First-principles data

CaTl$_2$Br$_4$ (001) [No. 12], 15.8 Å slab by r2SCAN+SOC => E$_{vac}$ − E$_{CBM}$ 2.7 eV
Sr$_2$CrN$_3$ (001) [No. 2], 12.1 Å slab by HISS => E$_{vac}$ − E$_{CBM}$ 1.5 eV
Sn$_3$SeTe$_2$ (11$\bar{2}$0) [No. 164], 8.7 Å slab by WC => E$_{vac}$ − E$_{CBM}$ 3.8 eV
Ag$_2$SiS$_3$ (100) [No. 36], 17.1 Å slab by PBEsol => E$_{vac}$ − E$_{CBM}$ 4.2 eV
Mo3S3SeTe2 [Cm], sheet, 1 layer by r2SCAN+rVV10 (remark: doubtful) => E$_{vac}$ − E$_{CBM}$ 3.5 eV
Li$_2$TeS$_3$ (001) [No. 14], 7.7 Å slab by sX-LDA => E$_{vac}$ − E$_{CBM}$ 4.5 eV
Ag$_2$ClBr (010) [No. 42], 11.8 Å slab by HSEsol => E$_{vac}$ − E$_{CBM}$ 4.0 eV
HfZrS$_4$ [No. 12], atomically thin sheet, 1-layer by HISS => E$_{vac}$ − E$_{CBM}$ 5.0 eV